Calculated properties

r2SCAN gives Ta6Fe7 (R-3m) a N(E) within ~0.4 eV of EF of 0.841 states/eV per atom, a spin polarization around the Fermi energy of 12.14 % and a largest single-site spin moment (m_max) of 2.587 Bohr magnetons.